crystal & space group & case & method & result \\
\hline
NbNiCuAl & #216 & - & MACE-MPA-0 (machine-learned potential) & lowest ω$_{opt}$(Γ) (< 0 if imaginary) 128.2 cm-1 \\
TiPt3 & I4/mmm & - & AM05 & computed E$_{gap}$ 0.00 eV \\
L12 Fe$_3$Ga & - & - & r2SCAN+SOC & magnetic moment per atom 1.82 μB per atom \\
Pd3AgCu2 & P-3m1 & - & GGA-PBEsol & lowest ω$_{opt}$(Γ) (< 0 if imaginary) 51.59 cm-1; ρ$_{ph}$(300 K) in the ab plane 2.928 μΩ·cm; phonon resistivity ρ$_{ph}$ parallel to c at T = 300 K 3.089 μΩ·cm; λ$_{ep}$ 0.120; mean free path of electrons at 300 K 33.14 nm \\
NaLiO$_2$ & #187 & - & GGA-PBEsol & ΔH$_f$ -1.05 eV/atom \\
Ga$_2$Al$_5$As$_2$Sb$_5$ & #160 & - & HSE & length of lattice vector a 4.259 angstrom; cell parameter along the c axis 73.13 angstrom; density 4.479 g/cm^3; mean nearest-neighbour (NN) spacing 2.576 angstrom; shortest bond length from Ga to its first coordination sphere 2.473 angstrom; maximum distance from Ga to its first-shell neighbors 2.649 angstrom \\
Ti$_2$AgGa & #225 & - & GGA-PBEsol & computed E$_{gap}$ 0.00 eV \\
CsRbCdMg$_2$O$_4$ & #8 & - & GGA-PBEsol & electron effective mass 0.34 m_0 \\
Rb$_3$Bi$_3$Te$_2$SSe$_3$ & #8 & on the lattice of K3Bi3Te2SSe3 & GGA-PBEsol & computed minimum direct band gap 1.144 eV \\
Lu$_2$O$_2$HF & #160 & - & PBE0-1/3 & atomic volume 12.2 A^3/atom \\
CaP$_3$ & #12 & - & HSE & density 2.705 g/cm^3; mean nearest-neighbour (NN) spacing 2.372 angstrom; length of lattice vector a 11.04 angstrom; lattice constant b 7.355 angstrom; cell parameter along the c axis 4.337 angstrom; lattice angle β of the conventional cell 112.1 ° \\
YMnFeGe$_2$ & #119 & - & r²SCAN & density of states within about 0.4 eV of the Fermi energy 0.584 states/eV per atom; spin polarization P close to the Fermi level -26.41 %; maximum atom-resolved spin moment 3.514 μB \\